Relaxed structures from a DFT study of these cases:
- MoOCl4 adsorbed on a full inhibitor layer of butanethiol (bound by BuSH → C4H9S* + ½ H2; 6.1 per nm²) on bare W(110)
- the reaction MoOCl4 → MoOCl3* + Cl* at a full inhibitor layer of butanethiol (bound by BuSH → C4H9S* + ½ H2; 6.1 per nm²) on bare W(110)
- the reaction [C4H9S]* + MoOCl4 → Cl* + [C4H9S]MoOCl3* at a full inhibitor layer of butanethiol (bound by BuSH → C4H9S* + ½ H2; 6.1 per nm²) on bare W(110)
- MoOCl4 adsorbed on a full inhibitor layer of butanethiol (bound by BuSH → C4H9S* + ½ H2; 6.1 per nm²), less one molecule per cell, on bare W(110)
- the reaction MoOCl4 → MoOCl3* + Cl* at a full inhibitor layer of butanethiol (bound by BuSH → C4H9S* + ½ H2; 6.1 per nm²), less one molecule per cell, on bare W(110)

They can include metastable forms and reference structures, such as a clean host or a free molecule. Learned potentials proposed many of the starting structures, and made any amorphous part.

A slab (C36Cl4H81MoOS9W84), relaxed in r2SCAN+rVV10 with the first 42 atoms held:
216
Lattice="12.9382 0 0 -5.9863 11.47 0 0 0 32.5" pbc="T T F"
W 3.862 0.273 6
W 11.586 0.819 6
W 6.373 1.365 6
W 1.159 1.912 6
W 8.883 2.458 6
W 3.669 3.004 6
W -1.545 3.55 6
W 6.179 4.096 6
W 0.965 4.643 6
W 8.69 5.189 6
W 3.476 5.735 6
W -1.738 6.281 6
W 5.986 6.827 6
W 0.772 7.374 6
W 8.497 7.92 6
W 3.283 8.466 6
W -1.931 9.012 6
W 5.793 9.558 6
W 0.579 10.104 6
W -4.635 10.651 6
W 3.09 11.197 6
W 0 0 8.235
W 7.724 0.546 8.235
W 2.51 1.092 8.235
W 10.235 1.639 8.235
W 5.021 2.185 8.235
W -0.193 2.731 8.235
W 7.531 3.277 8.235
W 2.317 3.823 8.235
W 10.042 4.37 8.235
W 4.828 4.916 8.235
W -0.386 5.462 8.235
W 7.338 6.008 8.235
W 2.124 6.554 8.235
W -3.09 7.101 8.235
W 4.635 7.647 8.235
W -0.579 8.193 8.235
W 7.145 8.739 8.235
W 1.931 9.285 8.235
W -3.283 9.832 8.235
W 4.441 10.378 8.235
W -0.772 10.924 8.235
W 6.385 1.345 10.447
W 3.711 2.982 10.425
W 6.185 4.073 10.449
W -1.756 6.305 10.425
W 5.795 9.591 10.448
W 3.859 0.263 10.451
W 1.138 1.902 10.501
W 8.885 2.438 10.492
W -1.543 3.556 10.488
W 0.979 4.655 10.475
W 8.693 5.208 10.47
W 3.481 5.718 10.489
W 5.993 6.819 10.451
W 0.762 7.359 10.47
W 8.487 7.926 10.476
W 3.26 8.442 10.452
W -1.949 8.999 10.487
W 0.574 10.108 10.458
W -4.653 10.64 10.494
W 3.093 11.207 10.483
W 11.596 0.833 10.578
W 4.645 7.632 12.522
W 2.541 1.096 12.619
W 5.049 2.159 12.64
W 7.538 3.228 12.634
W 2.409 3.712 12.584
W 10.037 4.432 12.611
W -0.513 5.517 12.589
W 7.279 5.932 12.577
W 1.893 9.216 12.575
W -3.309 9.87 12.641
W 7.712 0.493 12.741
W -0.096 2.88 12.742
W 4.842 4.857 12.744
W -0.639 8.225 12.669
W 7.068 8.741 12.7
W 4.356 10.264 12.69
W -0.754 10.916 12.655
W 10.251 1.773 12.831
W 2.135 6.45 12.81
W -3.109 7.126 12.821
W -0.005 0.018 12.904
O 9.453 0.229 13.862
S 1.021 4.69 14.28
S 3.992 6.435 14.438
S 7.995 7.335 14.425
S 9.077 3.255 14.533
S 12.05 1.602 14.567
S -3.987 11.191 14.567
S 4.354 3.312 14.668
Cl 1.487 8.212 14.74
Cl 5.949 9.962 14.713
S -1.518 7.241 14.762
S 0.463 11.208 14.752
Mo 2.563 10.355 15.157
H 9.637 5.339 15.572
H 5.378 1.523 15.825
H 3.896 0.245 15.867
C 9.675 4.317 15.942
H 4.203 8.337 15.864
H -2.087 9.329 15.931
H 2.691 1.513 16.029
H 6.428 3.477 15.953
H 10.726 4.045 16.035
H 5.514 4.975 16.016
H 5.517 7.176 16.021
C 4.437 7.283 16.017
C 2.846 0.432 16.073
C 6.215 0.915 16.144
C 5.435 3.893 16.108
C 1.433 4.427 16.057
H 2.498 4.654 16.077
H -4.054 8.744 16.078
H -0.386 8.904 16.073
H 7.118 1.524 16.153
H 1.316 3.351 16.2
C 8.428 7.76 16.193
C -1.398 8.516 16.164
H 0.68 1.395 16.335
C -0.403 1.308 16.357
H 9.207 7.031 16.394
H 12.254 0.266 16.495
Cl 9.451 0.589 16.546
H 0.847 6.297 16.933
H -0.404 5.078 16.97
C 0.673 5.228 17.081
H 6.626 8.513 17.12
H 10.844 2.286 17.205
C 8.899 4.126 17.233
H 7.944 4.654 17.154
H 2.699 6.958 17.195
H -0.611 3.205 17.311
C 3.767 6.766 17.266
C 7.396 7.76 17.306
H -4.662 11.008 17.325
C -1.03 2.206 17.397
H 8.665 3.066 17.383
C 4.806 3.473 17.428
H 3.746 3.746 17.442
H 3.905 5.691 17.353
H 6.905 6.785 17.362
Cl 2.203 9.423 17.359
H 0.23 10.627 17.384
C -3.603 11.286 17.384
C 5.974 0.211 17.475
H 4.813 2.388 17.515
C -1.603 7.894 17.539
H -1.117 6.919 17.57
H -3.056 10.355 17.552
H 4.911 0.25 17.703
H -2.655 7.706 17.705
H -2.955 5.685 18.251
H 4.424 8.527 18.309
H 7.831 0.641 18.444
H 2.013 1.665 18.408
C 9.686 4.649 18.433
H 10.619 4.087 18.508
C 1.147 4.793 18.471
C 4.327 7.458 18.508
H -4.243 8.958 18.522
H 5.887 11.037 18.538
C 2.577 0.743 18.583
H 1.062 3.705 18.553
H 2.212 5.017 18.558
H 5.485 5.155 18.595
C 8.088 8.059 18.646
H -1.371 9.773 18.583
C 6.768 0.77 18.652
H 3.617 1.062 18.656
H 6.597 1.844 18.738
H 6.538 3.772 18.664
C 5.487 4.064 18.658
H 5.332 7.087 18.687
C -1.091 8.727 18.716
H 0.002 8.716 18.712
C -0.833 1.716 18.841
H 8.785 7.25 18.869
H 10.405 0.368 19.061
H 0.23 1.694 19.081
C 11.488 0.364 19.181
H -1.265 2.477 19.501
H -0.665 5.198 19.582
C 0.397 5.45 19.613
H 0.486 6.536 19.561
H 2.487 7.665 19.622
H 8.027 5.161 19.741
H 6.417 9.005 19.685
C 8.934 4.551 19.752
C 3.492 7.26 19.762
C 2.17 0.096 19.898
C 7.191 8.257 19.862
H -4.84 11.186 19.86
C 6.426 0.089 19.971
H 8.635 3.519 19.958
C 4.825 3.622 19.957
H 3.757 3.86 19.956
H 3.4 6.204 20.026
H 0.743 10.51 19.954
H 4.919 2.544 20.1
C -1.628 8.259 20.066
H -3.16 10.723 20.131
H 5.353 0.121 20.184
H 11.722 0.095 20.215
H -1.513 7.183 20.203
H 6.7 7.332 20.169
H -2.69 8.484 20.171
H 9.552 4.894 20.585
H 0.79 5.13 20.581
H 3.943 7.774 20.613
H 2.236 0.804 20.727
H 7.796 8.597 20.707
H 6.943 0.571 20.805
H 5.275 4.113 20.823
H -1.105 8.756 20.886

A slab (C36Cl4H81MoOS9W84, net moment 1.4 μB), relaxed in r2SCAN+rVV10 with the first 42 atoms held:
216
Lattice="12.9382 0 0 -5.9863 11.47 0 0 0 32.5" pbc="T T F"
W 3.862 0.273 6
W 11.586 0.819 6
W 6.373 1.365 6
W 1.159 1.912 6
W 8.883 2.458 6
W 3.669 3.004 6
W -1.545 3.55 6
W 6.179 4.096 6
W 0.965 4.643 6
W 8.69 5.189 6
W 3.476 5.735 6
W -1.738 6.281 6
W 5.986 6.827 6
W 0.772 7.374 6
W 8.497 7.92 6
W 3.283 8.466 6
W -1.931 9.012 6
W 5.793 9.558 6
W 0.579 10.104 6
W -4.635 10.651 6
W 3.09 11.197 6
W 0 0 8.235
W 7.724 0.546 8.235
W 2.51 1.092 8.235
W 10.235 1.639 8.235
W 5.021 2.185 8.235
W -0.193 2.731 8.235
W 7.531 3.277 8.235
W 2.317 3.823 8.235
W 10.042 4.37 8.235
W 4.828 4.916 8.235
W -0.386 5.462 8.235
W 7.338 6.008 8.235
W 2.124 6.554 8.235
W -3.09 7.101 8.235
W 4.635 7.647 8.235
W -0.579 8.193 8.235
W 7.145 8.739 8.235
W 1.931 9.285 8.235
W -3.283 9.832 8.235
W 4.441 10.378 8.235
W -0.772 10.924 8.235
W 6.382 1.348 10.443
W 3.708 2.983 10.425
W 6.183 4.073 10.447
W -1.755 6.302 10.427
W 5.796 9.589 10.449
W 3.859 0.261 10.453
W 1.137 1.9 10.496
W 8.883 2.439 10.485
W -1.548 3.552 10.489
W 0.98 4.656 10.473
W 8.693 5.208 10.473
W 3.481 5.718 10.487
W 5.993 6.823 10.451
W 0.763 7.359 10.472
W 8.488 7.923 10.476
W 3.26 8.441 10.456
W -1.947 8.998 10.488
W 0.573 10.106 10.46
W -4.652 10.638 10.494
W 3.095 11.205 10.482
W 11.595 0.831 10.578
W 4.647 7.634 12.525
W 2.542 1.097 12.622
W 5.042 2.158 12.637
W 7.535 3.231 12.634
W 2.383 3.718 12.575
W 10.034 4.422 12.612
W -0.51 5.496 12.587
W 7.273 5.929 12.578
W 1.9 9.221 12.585
W -3.302 9.87 12.646
W 7.691 0.529 12.714
W -0.108 2.865 12.737
W 4.835 4.858 12.741
W -0.642 8.216 12.667
W 7.073 8.743 12.703
W 4.354 10.27 12.694
W -0.749 10.913 12.653
W 10.221 1.734 12.832
W 2.128 6.444 12.841
W -3.109 7.121 12.818
W -0.006 0.018 12.893
O 9.416 0.204 13.886
S 1.021 4.686 14.298
S 4.009 6.431 14.441
S 7.993 7.328 14.423
S 9.066 3.223 14.543
S 12.042 1.588 14.562
S -3.963 11.198 14.581
S 4.38 3.314 14.677
Cl 1.458 8.127 14.713
Cl 5.984 9.955 14.704
S -1.531 7.261 14.768
S 0.544 11.228 14.752
Mo 2.612 10.221 15.2
H 9.608 5.333 15.553
H 5.534 1.57 15.824
H 3.948 0.255 15.866
H 6.477 3.481 15.935
C 9.685 4.312 15.921
H 4.223 8.325 15.886
H -2.116 9.355 15.923
H 2.747 1.53 16.015
H 10.746 4.07 15.985
H 5.56 4.976 16.007
H 5.544 7.173 16.01
C 4.463 7.266 16.022
H -0.409 8.955 16.049
C 2.897 0.449 16.07
C 5.484 3.894 16.099
C 1.447 4.442 16.076
H 2.512 4.667 16.088
H -4.066 8.758 16.065
C 6.343 0.931 16.154
H 7.269 1.506 16.171
H 1.33 3.369 16.233
C 8.432 7.768 16.186
C -1.414 8.553 16.152
C -0.371 1.329 16.344
H 0.707 1.456 16.307
H 9.224 7.052 16.385
H 12.327 0.279 16.501
Cl 9.615 0.351 16.603
H 0.871 6.323 16.943
H -0.389 5.113 16.979
C 0.689 5.255 17.094
H 6.626 8.499 17.119
H 10.847 2.264 17.194
C 8.949 4.1 17.231
H 7.97 4.585 17.168
H 2.743 6.891 17.21
H -0.639 3.237 17.252
C 3.816 6.733 17.276
C 7.407 7.758 17.305
H -4.628 11.067 17.327
C -1.021 2.226 17.373
H 8.761 3.032 17.395
C 4.865 3.469 17.423
H 3.803 3.736 17.441
H 3.988 5.663 17.363
H 6.931 6.775 17.368
Cl 2.11 9.275 17.377
H 0.271 10.647 17.393
C -3.563 11.321 17.385
C 6.06 0.24 17.482
H 4.876 2.384 17.505
C -1.596 7.934 17.533
H -1.078 6.975 17.566
H -3.04 10.377 17.556
H 4.998 0.326 17.704
H -2.642 7.71 17.697
H -2.958 5.715 18.212
H 4.419 8.519 18.307
H 2.101 1.713 18.403
C 9.735 4.669 18.41
H 7.931 0.601 18.45
H 10.694 4.152 18.47
C 1.152 4.825 18.488
C 4.361 7.447 18.511
H -4.233 8.976 18.5
C 2.636 0.774 18.583
H 1.048 3.74 18.579
H 2.221 5.032 18.576
H 5.544 5.147 18.601
C 8.102 8.076 18.639
H -1.4 9.823 18.576
H 5.839 11.108 18.614
C 6.873 0.768 18.661
H 3.684 1.062 18.665
H 6.74 1.847 18.749
H 6.597 3.764 18.663
C 5.546 4.056 18.656
H 5.378 7.11 18.684
C -1.111 8.78 18.714
H -0.02 8.781 18.721
C -0.779 1.785 18.825
H 8.803 7.274 18.87
H 0.294 1.734 19.017
H 10.427 0.518 19.194
C 11.514 0.471 19.25
H -1.153 2.585 19.474
H 0.5 6.59 19.548
H -0.654 5.258 19.597
C 0.409 5.506 19.621
H 2.527 7.599 19.644
C 9.013 4.55 19.745
H 8.085 5.126 19.749
H 6.432 9.031 19.672
C 3.545 7.227 19.773
H -4.813 11.243 19.843
C 2.2 0.14 19.896
H 3.814 3.837 19.949
C 7.21 8.289 19.856
C 6.509 0.094 19.977
H 8.758 3.508 19.961
C 4.883 3.603 19.951
H 3.49 6.169 20.042
H 0.794 10.507 19.956
H 4.981 2.524 20.087
C -1.65 8.304 20.061
H -3.145 10.76 20.142
H 5.435 0.156 20.186
H -1.528 7.229 20.192
H 6.724 7.366 20.179
H -2.712 8.523 20.169
H 11.796 0.231 20.278
H 9.635 4.919 20.563
H 0.803 5.203 20.593
H 3.989 7.759 20.618
H 2.262 0.852 20.722
H 7.818 8.643 20.692
H 7.035 0.557 20.815
H 5.33 4.09 20.821
H -1.128 8.8 20.883

A slab (C36Cl4H81MoOS9W84, net moment 1.5 μB), relaxed in r2SCAN+rVV10 with the first 42 atoms held:
216
Lattice="12.9382 0 0 -5.9863 11.47 0 0 0 32.5" pbc="T T F"
W 3.862 0.273 6
W 11.586 0.819 6
W 6.373 1.365 6
W 1.159 1.912 6
W 8.883 2.458 6
W 3.669 3.004 6
W -1.545 3.55 6
W 6.179 4.096 6
W 0.965 4.643 6
W 8.69 5.189 6
W 3.476 5.735 6
W -1.738 6.281 6
W 5.986 6.827 6
W 0.772 7.374 6
W 8.497 7.92 6
W 3.283 8.466 6
W -1.931 9.012 6
W 5.793 9.558 6
W 0.579 10.104 6
W -4.635 10.651 6
W 3.09 11.197 6
W 0 0 8.235
W 7.724 0.546 8.235
W 2.51 1.092 8.235
W 10.235 1.639 8.235
W 5.021 2.185 8.235
W -0.193 2.731 8.235
W 7.531 3.277 8.235
W 2.317 3.823 8.235
W 10.042 4.37 8.235
W 4.828 4.916 8.235
W -0.386 5.462 8.235
W 7.338 6.008 8.235
W 2.124 6.554 8.235
W -3.09 7.101 8.235
W 4.635 7.647 8.235
W -0.579 8.193 8.235
W 7.145 8.739 8.235
W 1.931 9.285 8.235
W -3.283 9.832 8.235
W 4.441 10.378 8.235
W -0.772 10.924 8.235
W 6.38 1.351 10.444
W 3.706 2.984 10.43
W -1.751 6.302 10.428
W 5.99 6.821 10.447
W 3.857 0.262 10.461
W 1.142 1.904 10.493
W 8.883 2.438 10.486
W -1.55 3.545 10.486
W 6.183 4.075 10.451
W 0.982 4.656 10.469
W 8.696 5.206 10.469
W 3.482 5.718 10.487
W 0.765 7.359 10.474
W 8.488 7.922 10.466
W 3.261 8.441 10.452
W -1.947 8.995 10.492
W 5.799 9.583 10.457
W 0.568 10.106 10.461
W -4.646 10.638 10.494
W 3.097 11.205 10.479
W 11.597 0.825 10.573
W 4.637 7.635 12.524
W 2.54 1.095 12.643
W 5.04 2.166 12.645
W 7.534 3.243 12.633
W 2.374 3.724 12.579
W 10.04 4.417 12.608
W -0.492 5.475 12.574
W 7.283 5.955 12.58
W 1.904 9.228 12.57
W 7.683 0.527 12.716
W -0.11 2.855 12.732
W 4.837 4.87 12.747
W -0.643 8.204 12.684
W 7.091 8.738 12.694
W -3.308 9.871 12.659
W 4.332 10.273 12.703
W -0.754 10.915 12.652
W 12.919 0.019 12.835
W 10.21 1.722 12.842
W 2.124 6.444 12.847
W -3.103 7.114 12.809
O 9.395 0.2 13.913
S 1.022 4.685 14.319
S 8.02 7.291 14.424
S 12.06 1.568 14.548
S 9.091 3.187 14.529
S 4.009 6.454 14.463
Cl 6.008 9.967 14.649
S -3.926 11.204 14.637
S 4.398 3.333 14.691
Cl 1.364 8.129 14.668
S -1.585 7.24 14.76
S 0.548 11.249 14.756
Mo 2.585 10.179 15.206
H 9.795 5.21 15.617
H 5.64 1.641 15.834
H -2.399 9.282 15.82
H 4.037 0.106 15.939
H 6.524 3.562 15.908
H 10.869 3.869 15.925
C 9.821 4.168 15.924
H 4.207 8.374 15.886
H 2.96 1.497 16.008
H 5.55 5.026 15.977
C 4.475 7.322 16.036
H 5.561 7.266 16.031
H -0.654 9.063 16.012
C 3.008 0.41 16.117
H 7.378 1.503 16.146
C 5.52 3.944 16.085
C 1.461 4.505 16.11
H 2.518 4.77 16.113
C -1.621 8.566 16.088
C 6.427 0.97 16.154
H 0.799 1.506 16.213
C -0.269 1.322 16.301
H 1.387 3.433 16.297
C 7.987 6.976 16.268
H 7.274 6.159 16.39
H 12.49 0.26 16.461
H 8.983 6.587 16.468
Cl 9.775 0.141 16.644
H 0.828 6.39 16.941
H -0.399 5.147 16.987
H 6.704 8.558 17.029
H -4.533 8.945 17.023
C 0.674 5.319 17.108
H 10.939 2.169 17.203
H -0.594 3.215 17.207
C 9.124 3.898 17.244
H 8.107 4.293 17.2
H 2.773 6.904 17.237
C 7.696 8.134 17.201
C -0.925 2.188 17.349
C 3.852 6.791 17.3
Cl 1.988 9.203 17.347
H 9.025 2.817 17.4
C 4.933 3.523 17.422
H 4.065 5.731 17.411
H 0.306 10.698 17.405
H -4.587 11.259 17.436
C 6.139 0.299 17.489
H 4.968 2.44 17.509
H 3.867 3.772 17.452
H -1.371 6.957 17.495
C -1.813 7.955 17.471
C -3.505 11.419 17.474
H -2.875 7.817 17.644
H 5.087 0.421 17.727
H -3.073 10.449 17.726
H 9.92 5.606 18.289
H 4.35 8.63 18.29
H 8.035 0.597 18.433
H 2.273 1.896 18.364
H -2.036 4.177 18.404
C 9.868 4.523 18.421
C 1.133 4.928 18.515
C 4.378 7.559 18.51
H -1.406 9.829 18.482
C 2.786 0.954 18.588
H 3.842 1.212 18.586
H 1.025 3.845 18.637
H 6.674 3.849 18.641
C 5.619 4.125 18.645
H 2.203 5.134 18.602
H 5.596 5.216 18.588
C 7.798 7.637 18.65
H -0.145 8.651 18.628
C -1.231 8.763 18.634
H 5.966 11.106 18.626
C 6.985 0.793 18.658
H 5.422 7.295 18.656
C -0.626 1.78 18.798
H 6.884 1.875 18.767
H 7.17 6.75 18.772
H 0.451 1.731 18.948
H 8.811 7.286 18.852
H 10.585 0.538 19.247
C 11.674 0.478 19.263
H -0.976 2.593 19.444
H 0.464 6.724 19.517
H -4.884 9.582 19.549
H -0.673 5.382 19.621
C 0.387 5.642 19.628
H 6.391 9.015 19.568
H 2.568 7.602 19.691
C 7.428 8.698 19.673
C 9.254 4.197 19.776
C 3.61 7.293 19.795
H 9.146 3.116 19.906
C 4.978 3.665 19.948
H 8.265 4.646 19.886
H 0.826 10.498 19.894
C 6.607 0.099 19.961
C 2.436 0.463 19.985
H 3.905 3.878 19.954
C -1.803 8.363 19.988
H 1.383 0.198 20.079
H 5.099 2.588 20.087
H 3.626 6.233 20.063
H -1.767 7.282 20.14
H -2.845 8.671 20.085
H 5.543 0.219 20.19
H -2.963 11.047 20.238
H 11.988 0.243 20.283
H 9.877 4.572 20.591
H 0.791 5.377 20.608
H 4.042 7.851 20.628
H 2.655 1.229 20.732
H 7.569 8.33 20.692
H 7.175 0.499 20.804
H 5.424 4.164 20.812
H -1.245 8.83 20.803

A slab (C36Cl4H81MoOS9W84), relaxed in r2SCAN+rVV10 with the first 42 atoms held:
216
Lattice="12.9382 0 0 -5.9863 11.47 0 0 0 32.5" pbc="T T F"
W 3.862 0.273 6
W 11.586 0.819 6
W 6.373 1.365 6
W 1.159 1.912 6
W 8.883 2.458 6
W 3.669 3.004 6
W -1.545 3.55 6
W 6.179 4.096 6
W 0.965 4.643 6
W 8.69 5.189 6
W 3.476 5.735 6
W -1.738 6.281 6
W 5.986 6.827 6
W 0.772 7.374 6
W 8.497 7.92 6
W 3.283 8.466 6
W -1.931 9.012 6
W 5.793 9.558 6
W 0.579 10.104 6
W -4.635 10.651 6
W 3.09 11.197 6
W 0 0 8.235
W 7.724 0.546 8.235
W 2.51 1.092 8.235
W 10.235 1.639 8.235
W 5.021 2.185 8.235
W -0.193 2.731 8.235
W 7.531 3.277 8.235
W 2.317 3.823 8.235
W 10.042 4.37 8.235
W 4.828 4.916 8.235
W -0.386 5.462 8.235
W 7.338 6.008 8.235
W 2.124 6.554 8.235
W -3.09 7.101 8.235
W 4.635 7.647 8.235
W -0.579 8.193 8.235
W 7.145 8.739 8.235
W 1.931 9.285 8.235
W -3.283 9.832 8.235
W 4.441 10.378 8.235
W -0.772 10.924 8.235
W 6.367 1.35 10.45
W 8.837 2.48 10.417
W 6.15 4.084 10.449
W -4.609 10.626 10.44
W 3.101 11.226 10.439
W 3.88 0.269 10.458
W 11.58 0.828 10.471
W 1.153 1.896 10.494
W 3.688 2.997 10.454
W -1.541 3.562 10.488
W 0.959 4.632 10.495
W 8.682 5.219 10.47
W 3.47 5.716 10.492
W -1.731 6.304 10.464
W 5.97 6.822 10.507
W 0.76 7.361 10.511
W 8.49 7.923 10.455
W 3.309 8.45 10.458
W -1.918 8.993 10.49
W 5.79 9.59 10.497
W 0.586 10.098 10.47
W 10.062 1.744 12.604
W 7.509 3.275 12.624
W 2.248 3.763 12.627
W 10.032 4.451 12.602
W 7.236 5.899 12.618
W 2.041 9.382 12.575
W -3.216 9.839 12.602
W 7.693 0.545 12.661
W 2.59 1.096 12.651
W 5.014 2.179 12.659
W -0.269 2.626 12.698
W 2.127 6.568 12.712
W 4.621 7.629 12.671
W 7.208 8.692 12.697
W 4.477 10.459 12.678
W -0.749 10.938 12.74
W -5.736 11.39 12.694
W 4.762 4.882 12.815
W -0.444 5.385 12.778
W -3.103 7.126 12.794
W -0.565 8.214 12.779
O 1.199 8.063 13.854
S 11.523 0.777 14.177
S 0.713 3.998 14.441
S 9.096 3.343 14.505
S 8.02 7.252 14.451
Cl 5.429 9.082 14.501
S 3.739 6.305 14.565
S -1.496 6.844 14.587
S -4.159 11.183 14.551
S 4.422 3.209 14.743
Cl 7.877 0.646 15.012
Mo 1.378 9.728 15.107
S -0.818 10.535 15.195
H 6.547 2.991 15.92
C 11.222 0.895 15.976
H 10.14 1.014 16.028
H 2.596 1.491 16
H 5.927 4.647 15.972
C 1.837 0.716 16.135
H 0.864 1.204 16.142
C 5.655 3.595 16.097
H 10.083 4.822 16.113
H 5.395 6.983 16.065
H 11.7 1.836 16.248
C 9.18 4.212 16.17
C 1.156 4.292 16.212
H 8.303 4.864 16.174
C 4.32 7.009 16.198
H 3.979 8.04 16.175
H -2.44 8.325 16.184
H -4.325 8.707 16.204
H 2.171 3.89 16.267
H 1.207 5.382 16.255
C -1.569 7.688 16.258
C 8.294 7.663 16.26
H -0.707 8.33 16.253
H 6.01 0.971 16.405
H 9.149 7.034 16.471
C 5.213 0.259 16.591
H 4.266 0.785 16.555
Cl 1.385 7.794 16.556
H 6.662 10.849 16.564
H 4.978 10.386 16.718
C 5.675 11.211 16.845
H -0.759 4.072 17.201
Cl 2.599 10.42 17.179
H -3.076 10.654 17.183
H 0.261 2.644 17.274
H 8.332 2.595 17.32
H 10.077 2.627 17.302
C 0.278 3.733 17.31
H 6.859 6.461 17.349
H 6.471 8.183 17.333
C 5.007 3.327 17.446
C 9.197 3.267 17.358
H 2.889 5.915 17.392
H -0.658 6.159 17.427
C 7.292 7.465 17.384
C -3.91 11.335 17.37
H 4.023 3.801 17.474
C 3.874 6.364 17.498
C -1.525 6.817 17.488
H 4.816 2.266 17.556
H -2.406 6.179 17.576
H -4.774 10.698 17.566
H 0.116 10.117 17.681
H 4.562 5.571 17.761
C -0.55 10.956 17.887
H 3.596 8.373 18.22
H -1.485 10.515 18.231
C 11.612 0.201 18.301
H 10.659 0.715 18.461
H 12.4 0.941 18.477
H 3.298 1.256 18.466
H 6.25 4.77 18.458
C 2.356 0.72 18.605
H 6.966 0.78 18.636
C 5.84 3.772 18.64
C 3.85 7.397 18.636
H 1.587 1.493 18.685
H 6.699 3.108 18.735
H 1.89 3.853 18.726
C 9.243 3.995 18.7
C 0.841 4.169 18.664
H 10.155 4.596 18.744
H 0.862 5.262 18.705
H 8.943 6.972 18.652
C 8.07 7.625 18.7
C -1.393 7.702 18.73
H -0.447 8.242 18.663
H -2.182 8.462 18.71
H 8.41 4.7 18.773
H -4.471 8.645 18.757
C 6.07 0.282 19.02
H 4.853 7.479 19.055
H 6.634 9.934 19.109
H 4.874 9.867 19.205
C 5.737 10.528 19.293
H 5.391 1.064 19.371
H 1.831 7.182 19.36
C 2.85 7.096 19.745
H -0.981 3.913 19.813
H 1.188 10.093 19.849
H 8.338 2.401 19.877
H 10.097 2.384 19.874
H 0.102 2.527 19.888
C 9.224 3.04 19.888
C 0.069 3.619 19.854
C 5.048 3.785 19.94
H 4.241 4.518 19.892
H 6.867 6.301 19.936
H -2.848 10.589 19.854
C -3.584 11.395 19.904
C -1.454 6.945 20.049
C 7.306 7.301 19.976
H 4.593 2.811 20.14
H -0.632 6.232 20.133
H -4.553 10.945 20.127
H 2.971 6.095 20.165
H -2.388 6.389 20.161
H 6.501 8.008 20.171
C 0.468 10.845 20.182
H 5.784 10.893 20.322
H 2.955 7.812 20.564
H -0.407 10.322 20.579
H 2.673 0.565 20.746
H 9.234 3.586 20.834
H 0.481 3.991 20.795
H 5.679 4.036 20.796
H 7.984 7.33 20.833
H -1.376 7.634 20.893
H 0.918 11.409 21.002
